DFT results

1. PtAu5 (space group P-62m), -3% uniaxial strain along [1-100]: DFT (PBEsol) (remark: doubtful) energy relative to the unstrained cell 8.932 meV/atom
2. Fe5GaAl2 (space group P42/mmc, No. 131): TM (remark: doubtful: it includes the strain energy of another functional's geometry) formation energy -0.2 eV per atom
3. tetragonal YOF (space group P4/nmm, No. 129): DFT (PBEsol) density 5.226 g/cm³, mean distance to the nearest neighbour 2.304 Å, lattice constant a 3.811 Å, lattice constant c 5.422 Å, mean distance from the Y site to its 8 nearest neighbours 2.345 Å [experiment: a = 3.91, c = 5.43 Å (γ, tetragonal PbFCl type); YOF (phase not stated): density 5.18 g/cm³]
4. Hf2Zr2O (space group P4/mmm): HSE06 hybrid DFT theoretical band gap 0.0 eV
5. NaFeAlH6 (space group P312, No. 149), -1.5% (0001) biaxial strain: TASK (remark: doubtful) hole mass (harmonic mean over directions) 6.898 m_e
6. CrFePt2 (space group Pmma): PET-OMat-S (machine-learned potential) energy relative to the Pmm2 order -3.906 meV/atom
7. Ti5C4N (space group Immm, No. 71), +0.75% (010) biaxial strain: MACE-MPA-0 (machine-learned potential) energy relative to the unstrained cell 2.313 meV/atom, mean in-plane stress, positive in tension 4.826 GPa
8. C18H10F2N2Se4 (space group P-1): r2SCAN meta-GGA density of states within about 0.4 eV of the Fermi level 0.091 states/eV per atom
9. TaWS5 (space group C2/c, No. 15): DFT (PBEsol) density of states within about 0.4 eV of the Fermi level 0.542 states/eV per atom
10. CaN6 (space group Fddd), -3.6% biaxial strain in the (100) plane, other dimensions held: DFT-LDA theoretical smallest direct gap 3.321 eV
11. CCl4 (space group Cmc21, No. 36): HSE06+BSE binding energy of the lowest direct exciton 3.027 eV, refractive index at 589 nm with excitons 1.712
12. HfSi (space group F-43m, No. 216): r2SCAN meta-GGA energy relative to the Pnma structure 1322 meV/atom
13. CdAuGa (space group Pnma, No. 62): DFT (PBEsol) formation energy -0.2 eV per atom
14. ZrSiO4 (space group Cmmm, No. 65): DFT (PBEsol) hole mass (harmonic mean over directions) 1.683 m_e
15. C14H8S2 (space group P21/c, No. 14): SevenNet-l3i5+D3(BJ) (machine-learned potential) formation energy 0.0 eV per atom
16. MnZnS2 (space group P3m1), no spin: SCAN volume 17 Å³ per atom
17. C9H6FNO3Se (space group P-1, No. 2), same cell size and shape as C9H6FNO3S: HSE12s (remark: doubtful) hole mass (harmonic mean over directions) 3.344 m_e
18. Y3TaO7 (space group Cmcm, No. 63), -3% (010) biaxial strain: r2SCAN meta-GGA (remark: doubtful) mean electron effective mass 1.27 electron masses
19. Mg2Y3 (space group P4/mmm, No. 123), P = 1.5 GPa: r2SCAN meta-GGA (remark: doubtful) refractive index at 193 nm 1.330
20. C14H10N4O4 (space group P-1, No. 2), P = 1 GPa: HSE06+D3 theoretical smallest direct gap 4.212 eV
21. ordered SrMg0.5Cd1.5 (space group Cm, No. 8): DFT (PBEsol) elastic Debye temperature 181.6 K
22. Ca2IrNi3P4 (space group P-4m2, No. 115), P = 16 GPa: HISS+SOC density of states within about 0.2 eV of the Fermi level 0.306 states/eV per atom
23. YLuCl2Br4 (space group C2, No. 5): HSE06+BSE (remark: doubtful) binding energy of the lowest direct exciton 1.216 eV, energy of the lowest bright exciton 4.357 eV, refractive index at 589 nm with excitons 1.955
24. La2IrIn8 (space group P4/mmm, No. 123), [110] axis strained uniaxially by -1%: DFT (PBEsol) density of states within about 0.4 eV of the Fermi level 0.401 states/eV per atom, energy relative to the unstrained cell 0.749 meV/atom, uniaxial stress, positive in tension -0.994 GPa
25. Ta7Co6 (space group R-3m, No. 166), [0001] axis strained uniaxially by +1%: r2SCAN meta-GGA mean transverse strain -0.277 %
26. Rb2PdF3Cl (space group Amm2): DFT (PBEsol) elastic Debye temperature 190.4 K
27. CdZnSeTe (space group Cc): DFT (PBEsol) formation energy -0.5 eV per atom
28. Pb2CdSeTe2 (space group I4/mmm): PET-OMat-S (machine-learned potential) shear modulus (Hill average) 19.23 GPa, Young's modulus (Hill average) 48.60 GPa, elastic constant C11 51.38 GPa, elastic constant C12 31.31 GPa, elastic constant C13 13.75 GPa, elastic constant C33 89.74 GPa
29. Mo4IrRhNi2 (space group P4/mmm, No. 123): HSEsol density of states within about 0.2 eV of the Fermi level 0.487 states/eV per atom, shear modulus (Hill average) 138.3 GPa, Young's modulus (Hill average) 361.6 GPa, elastic constant C11 411.1 GPa, elastic constant C12 303.2 GPa, elastic constant C13 228.3 GPa
30. Ni3Au (space group P63/mmc, No. 194): mBEEF (remark: doubtful: the run may have ended in a false, metastable or unconverged electronic or spin state) net magnetic moment 0.5 μB per atom [experiment: Ni0.75Au0.25 (alloy, Fm-3m): saturation moment per atom 0.32 μB (quenched solid solution, from saturation magnetisation extrapolated to 0 K)]
31. C20H16Br2 (space group P-1), -1.6% biaxial strain in the (001) plane: r²SCAN+D3(BJ) mean electron effective mass 1.42 electron masses
32. HfZr3Mo2Si4 (space group Cm): HSE06 hybrid DFT density of states within about 0.4 eV of the Fermi level 0.275 states/eV per atom